We ran DFT-r2SCAN on sigma-5 (210)[001] symmetric tilt grain boundary in fcc Cu with V impurity (substituting on the most compressed Cu site, one solute atom per 0.86 nm²) (remark: this method missed its lab check) and found that its impurity segregation energy with respect to the substitutional position in bulk Cu (negative = attractive) is 0.03 eV.